Simulation summary

HSE06 gives a scandium atom occupying a molybdenum lattice site (Sc_Mo) in 2H-MoTe2 (remark: a charge may not be stable; not checked against measurements) a lowest stable net charge of -3 e.
ωB97M-V/SMD//B3LYP-D4 predicts that the oxidation of the Si-Si bond in the silicon cluster model SiF3-SiH(SiH3)2 by H2O2 in aqueous solution (explicit solvation by 3 extra waters, 1 molar etchant, oxidation in more than one elementary step) (remark: this method missed its lab check) has an effective activation Gibbs energy at 25 °C (maximum rise above the lowest preceding minimum, reactants included) of 59.2 kJ mol⁻¹, a common logarithm of the transition-state theory (TST) rate per bond per second in 1 molar etchant at 25 °C of 2.4 and a decimal logarithm of the second-order Eyring rate coefficient per bond in dm³ mol⁻¹ s⁻¹ at 25 °C and infinite dilution of 2.4.
PBEsol ΔSCF on r2SCAN+rVV10 geometries gives a Zr atom (in C9H17N2Zr; bonded to 2 N and 5 C, and to 2 Si and Ti of the surface) of reacted ZrCp(NMe2)3 (split into C9H17N2Zr (on Si and Ti) and C2H6N (on Ti)) on bare C54-TiSi2(001) (coverage 0.64 per nm²) (remark: not checked against measurements; the thin slab distorts; the surface is metastable, as it has a lower form; other products may be lower; less sure for a transition metal in a compound) a core-level Zr 3d5/2 binding-energy shift (relative to Zr bonded to 3 N and 5 C in gaseous ZrCp(NMe2)3, after adding the adsorbate-free surface's work function) of -1.42 eV.
r2SCAN ΔSCF gives the calcium-vacancy pair (Ca_Hf–Va_O) in monoclinic HfO2 (charge -2, on the O site with 3 Hf at 2.04 to 2.14 Å, atom: O with 2 Hf at 1.96 to 2.05 Å and 1 Ca at 2.20 Å, 2.2 Å from the defect) (remark: such values missed their lab check) an O 1s BE shift referenced to the same crystallographic site in the pristine host of -1.06 eV, an O 1s core-level binding energy shift relative to the average over O sites in the perfect crystal of -1.31 eV, an initial-state term of ΔEB(O 1s) (defective minus perfect crystal, same site) of -1.05 eV and a final-state relaxation contribution to the O 1s BE shift from the perfect-lattice value at the same site of -0.01 eV.
DD-r2SCAN predicts that the zinc-lithium pair (Zn_Ga–Li_i) in β-Ga2O3 (most favourable atomic arrangement for each defect charge) (remark: its two charges lie on unlike sites or axes; not checked against measurements) has a (+/0) defect level above the top of the valence band of 1.17 eV, a dε(+1/0)/dP, referenced to the VBM of -3 meV/GPa and a pressure coefficient of EC − ε(+1/0) of 48 meV/GPa.
r2SCAN with half a core hole gives an O atom (neighbours Ga at 1.86 Å (which has 4 O), Ga at 1.87 Å (5 O), In at 2.05 Å (5 O); 3.35 Å from the defect) at an O vacancy (charge 0; the missing O was bonded to 1 In and 2 Ga; nearest metals Ga at 1.3 Å, Ga at 1.4 Å, In at 2.6 Å, Ga at 3.3 Å and In at 3.7 Å) in amorphous In-Ga-O with In:Ga = 1:5 (convolved with a 1 eV broadening function, energies calibrated on the observed peak of ZnO) (remark: such values missed their lab check; a learned potential made the glass) an O K-edge XANES onset energy at σ = 0.25 Mb of 532.34 eV, an absorption-weighted mean photon energy ⟨E⟩ at the O K edge from 528 to 548 eV of 539.30 eV, a photon energy of the 1st of 2 absorption maxima at the oxygen K edge of 534.8 eV and an energy of the 2nd of 2 maxima in the oxygen K-edge X-ray absorption spectrum of 539.6 eV.
r2SCAN on r2SCAN+rVV10 geometries gives a surface Ti atom (bonded to 5 N, and to Cl of the adsorbate; level with the adsorbate-free surface's top heavy atom) beside reacted SiH3Cl (split into SiH3 (on N and Ti) and Cl (on Ti)) on clean TiN(100) (areal coverage of 0.86 per square nanometer) (remark: other products may be lower) a Bader atomic charge q(Ti) in the electronic ground state of 1.87 e and a final-state partial charge on Ti from Bader analysis, including the charge of the core hole of 1.49 e.
r2SCAN ΔSCF on r2SCAN+rVV10 geometries gives a surface Cu atom (bonded to 9 Cu, and to Ta of the adsorbate; 0.1 Å above the adsorbate-free surface's top heavy atom) beside the adsorbed product of the step Ta(NMe2)5 → Ta(NMe2)4* + NMe2* on bare Cu(111) (coverage 1.14 per nm²) (remark: its lab check passed, but had no case like this; the product may have lower forms) a Cu 2p3/2 binding energy (referenced to the Fermi level, calibrated to one measured line) of 932.55 eV, a Cu 2p3/2 chemical shift referenced to the substrate's own Cu 2p3/2 line of -0.25 eV, an initial-state contribution to the Cu 2p3/2 core-level shift relative to the substrate peak of -0.23 eV and a core-hole screening contribution to the Cu 2p3/2 BE shift relative to the substrate signal of -0.02 eV.
transition-state theory with Eckart tunneling on r2SCAN-D4//ωB97X-D3(BJ) gives the gas-phase abstraction reaction of SiCl4 with SiH3 to give SiCl3 and SiH3Cl a log10(k∞/cm³ molecule⁻¹ s⁻¹) at 200 °C of -18.0.
PBEsol on r2SCAN+rVV10 geometries gives a free-standing (001) slab of monoclinic (P21/c) ZrO2 with 6 cation layers ((2×1) surface supercell, unpassivated, 1 Ba_Zr + 1 V_O per 54 Å², dopants in the top cation layer) (remark: the same calculation in r2SCAN+rVV10 missed its lab check; the doped film is only metastable with the dopants in the middle) an E_seg for Ba from the film centre, negative if favourable of -2.648 eV per Ba.
PBEsol on HSE06 geometries predicts that the titanium-yttrium pair (Ti_Hf–Y_Hf) in zircon-type HfSiO4 (charge state 0, total spin 1/2, approximate point group C1) has an integrated spin density summed over all Hf sites of 0.00 electrons, an integrated spin density summed over all O sites of 1.02 electrons, an integrated spin density summed over all Si sites of -0.01 electrons, an integrated spin density summed over all Ti sites of -0.02 electrons and an integrated spin density summed over all Y sites of 0.00 electrons.
HSE06 gives Ge_3≡Ge• + F near the SiO2/Ge(001) interface (1.0 Å deep in Ge, measured from interface 2) (remark: one site in one model) a net magnetic moment (spin only) in charge state 0 of 0.00 μ_B, a shortest bond length of the F atom, to Ge, charge state 0 of 1.732 Å and a net atomic charge on the F atom from IAO population analysis, charge state 0 of -0.50 e.
r2SCAN+rVV10 gives a gain peak (mostly the umbrella of CH3 bonded to Al; the higher in wavenumber of 2 such) in the infrared difference spectrum (after less before, reacting groups only, field normal to the surface, 20 cm-1 line width) of the step O-SiMe3* + [AlMe2(OiPr)]2 → O-Al2Me3(OiPr)2* + SiMe4 (earlier: SiMe3(NMe2) binds at O-H and loses NMe2 as HNMe2) on (101)-oriented alpha-cristobalite SiO2 with 4.9 Q3 Si-OH surface sites per nm² (1.6 nm² surface cell) (remark: not checked against measurements; the product may have lower forms) an infrared intensity per cell of a single line as high as the gain peak of 44 km/mol.
r2SCAN with HSE06 band edges gives an interstitial carbon atom (C_i) in ordered In0.5Al0.5P [P-4m2] (remark: a lower state may be missing) a (+/0) defect level above the top of the valence band of 1.05 eV, a (+/0) defect level below the bottom of the conduction band of 1.21 eV, a (0/−) defect level above the top of the valence band of 1.45 eV and a (0/−) defect level below the bottom of the conduction band of 0.82 eV.
HSE06 predicts that a silver atom occupying a zirconium lattice site (Ag_Zr) in monoclinic ZrO2 [P21/c] (charge +2, spin 1/2, about C1 symmetry, nucleus: O with 4 Zr at 2.16 to 2.28 Å, 2.54 Å from the atom with the most spin) (remark: a lower, rearranged state exists) has a Fermi contact hyperfine coupling a_iso of ¹⁷O of -6.46 MHz, an anisotropic ¹⁷O hyperfine coupling constant b (A∥ = a + 2b) of -5.04 MHz, an e²qQ/h for ¹⁷O of -0.61 MHz, an asymmetry parameter η of 0.70, a ∫(ρ↑ − ρ↓) dV over the atom's Voronoi cell of 0.026 electrons and an integrated s spin density inside the atomic PAW sphere of 0.001 electrons.
r²SCAN gives the fluorine-vacancy pair (F_i–Va_Al) in Al [Fm-3m] a relaxation volume V_rel calculated with a supercell of 216 lattice sites of 4.6 Å3, a shortest defect–Al distance of 1.94 Å and a F defect to vacant-site-center distance of 1.56 Å.
r2SCAN on HSE06 geometries gives the calcium-hafnium pair (Ca_Y–Hf_Y) in cubic Y2O3 [Ia-3] (charge -1, spin 1/2, on the Y site with 6 O at a mean 2.28 Å and the Y site with 6 O at a mean 2.28 Å, about C1 symmetry, nucleus: Hf with 6 O at 2.06 to 2.20 Å, part of the defect, 3.53 Å from the atom with the most spin) (remark: hardly checked against measurements for such a metal; the isotropic part lacks core polarization) an isotropic hyperfine coupling constant of ¹⁷⁷Hf of 10.6 MHz and an axial part (A∥ − A_iso)/2 of the ¹⁷⁷Hf hyperfine tensor of 0.15 MHz.
r2SCAN on HSE06 geometries gives Au on Si's site in 3C-SiC [F-43m] (3C polytype, charge +2, spin 1/2, about C3v symmetry, nucleus: Au with 4 C at 2.09 to 2.10 Å, part of the defect, 2.1 Å from the atom with the most spin) (remark: transition-metal guests' couplings missed their lab check; the orbital term is left out, and may be large) an isotropic HFCC of gold-197 of -69.3 MHz and a ¹⁹⁷Au hyperfine anisotropy parameter (A∥ − a_iso)/2 of 22.1 MHz.
PBEsol on HSE06 geometries predicts that a phosphorus atom occupying a silicon lattice site (P_Si) in zircon-type ZrSiO4 (charge 0, spin 1/2, about Cs symmetry, nucleus: O with 1 Si at 1.61 Å and 2 Zr at 2.19 Å, 2.19 Å from the atom with the most spin) (remark: this charge is never the stable one; not a gapped ground state in this method) has a Fermi contact hyperfine coupling a_iso of ¹⁷O of 5.21 MHz, an anisotropic ¹⁷O hyperfine coupling constant b (A∥ = a + 2b) of -0.73 MHz and a ∫(ρ↑ − ρ↓) dV over the atom's Voronoi cell of 0.024 electrons.
harmonic transition-state theory on rev-vdW-DF2 predicts that the reaction AlCpCl* → Al(Cp)* + Cl* on Al-terminated Ni2Al3(10-11) (remark: this method missed its lab check on barriers; the saddle has no imaginary mode on a rigid slab; the saddle is mainly another motion than the bond's breaking) has a log10 of the rate constant of the forward reaction in s⁻¹ at 200 °C of 11.2, a log10 of the rate constant of the forward reaction in s⁻¹ at 300 °C of 11.7, a log10 of the rate constant of the forward reaction in s⁻¹ at 400 °C of 12.1 and a log10(k_rev/s⁻¹) at 300 °C, per site at unit coverages of 8.9.
PBEsol gives randomly placed Ru atoms on Rh sites in Rh [Fm-3m] (25.0 per 100 lattice sites) a typical Ru–Ru NN distance of 2.62 Å, a typical nearest-neighbor distance from Ru to Rh of 2.63 Å and a typical Rh–Rh NN distance of 2.65 Å.
r²SCAN gives an interstitial platinum atom (Pt_i) in sapphire (Al2O3) (M_tot = 0 μ_B at q = 0, M_tot = 1 μ_B at q = -1, metastable state at q = 0) (remark: one charge is never the lowest (negative U); from an extrapolated curve; such values missed their lab check) an E(q = -1, Req of q = 0) − E(q = -1, Req of q = -1) of 2.29 eV.
DD-PBE0 on HSE06 geometries predicts that a nickel atom occupying a titanium lattice site (Ni_Ti) in rutile TiO2 (charge -1, spin 1/2, about C2h symmetry, nucleus: Ni with 6 O at 1.91 to 2.05 Å, part of the defect and with the most spin) (remark: transition-metal guests' couplings missed their lab check; the orbital term is left out, and may be large) has a dipolar hyperfine parameter T for ⁶¹Ni (A∥ = A_iso + 2T) of -71.0 MHz.
rev-vdW-DF2//r2SCAN+rVV10 gives the etch step CH3F(g) → CH3 (near the surface, with no covalent bond to it) + F (on 2 Mo) (CH3F breaking its C-F bond) on 1L MoS2 with a top-layer S vacancy concentration of 1/16 (cell area 1.40 nm²) (remark: not checked against measurements) an energy of adsorption before reaction (negative = favourable) of -0.22 eV and an energy change on forming the product from the separated reactants of 0.58 eV.
PBEsol predicts that the band of the antisymmetric N-C stretch of CH3 bonded to N (one mode per cell) at the reacting site after the step N-H* + Mo(NtBu)2(NMe2)2 → N-Mo(NtBu)2(NMe2)* + HNMe2 on NH2/NH-terminated β-Si3N4(0001) (6.0 NH2 nm⁻², 6.0 NH nm⁻²) (1.5 nm² surface cell) (remark: not checked against measurements; the product may have lower forms) has an IIR per cell (E ⊥ surface) of 0.0 km/mol.
r2SCAN+rVV10 on r2SCAN geometries gives cleavage through a sheet of Al on Ru sites in the (0001) plane of Ru [P63/mmc] (5.26 Al per nm² or 1 per 3 primitive cells of the plane, neutral cell, cut between atomic planes 2.13 Å apart) (remark: not checked against measurements) a rigid ΔW_sep per Al atom (doped minus pure crystal) of -1.21 eV, a maximum traction under rigid separation (estimated at the r2SCAN peak-traction opening) of 37.5 GPa and a relative change in maximum cleavage stress with respect to the pristine crystal, estimated at the separation where the r²SCAN traction peaks of -10.7 %.
r²SCAN predicts that an O atom (bonded to 2 In and 2 Zn; 3.57 Å from the defect) at interstitial H (charge -1; as a hydroxyl; nearest metals Zn at 2.4 Å, Zn at 2.5 Å, Zn at 2.6 Å, Zn at 2.8 Å and In at 3.3 Å) in amorphous In-Zn-O with In:Zn = 1:1 (remark: not checked against measurements; a learned potential made the glass; it may ionize in a larger cell; metals trap two of the electrons, and in HSE06 such forms are almost never as stable as charge +1; without the cell's charged background, about 0.2 eV higher per unit of positive charge; with the core hole its sign may differ) has an O 1s binding energy shift in the initial-state approximation, relative to the O mean in the pristine film of -0.09 eV and a change in the atom's initial-state O 1s binding energy on introducing the defect of -0.14 eV.
r²SCAN gives an In atom (bonded to 6 O; 2.72 Å from the defect) at interstitial H (charge +1; as a hydroxyl; nearest metals In at 2.5 Å, Ga at 2.6 Å, In at 2.7 Å, In at 2.7 Å and In at 2.7 Å) in In-Ga-Zn oxide (amorphous, 3:1:1 metal atomic ratio) (remark: not checked against measurements; a learned potential made the glass; without the cell's charged background, about 0.2 eV higher per unit of positive charge; with the core hole its sign may differ) an In 1s binding energy shift in the initial-state approximation, relative to the In mean in the pristine film of 0.01 eV and a change in the atom's initial-state In 1s binding energy on introducing the defect of 0.10 eV.
r²SCAN gives Si3Ge (space group P-4m2) in which Pb replaces 6.25% of the Ge atoms (7.5×10²⁰ cm⁻³) (ordered alloy phase, neutral dopant superlattice, r2SCAN cell parameters of the undoped host, -42m symmetry at the dopant) (remark: not checked against measurements) an avg. NN bond length at the Pb atom of 2.575 Å, a Pb displacement from the substitutional site of 0.00 Å and a mean undoped-host bond length at the substitution site of 2.396 Å.
HSE06 ΔSCF on r2SCAN+rVV10 geometries gives a Cl atom (bonded to H, and to Al of the surface; donating an H bond to F) of intact adsorbed HCl on partially F-terminated AlN(0001) (three F to every four top Al atoms) (areal coverage of 1.00 per square nanometer) (remark: not checked against measurements; the slab has an unscreened polarization field; at best metastable, as a reacted form is lower; a bond of the surface opens) a Cl 2p3/2 BE shift (reference: Cl attached to H in HCl vapor) of -0.68 eV.
r²SCAN gives indium diffusion by exchange with a vacancy in RuSi (ruthenium silicide) [Pm-3m] (Ru-site substitutional–vacancy pair, vacancy also on the Ru site) (remark: this method missed its lab check; may not be converged with the cell's size) an activation energy of diffusion at a fixed vacancy concentration of 2.97 eV.
r²SCAN predicts that an Pt atom inserted into amorphous InGaZnO4 (charge +2 e, most stable site in each amorphous cell, cell-averaged) (remark: a learned potential made the glass) has a q_Bader(Pt) of 0.81 e and a total spin magnetic moment of 0.0 μ_B.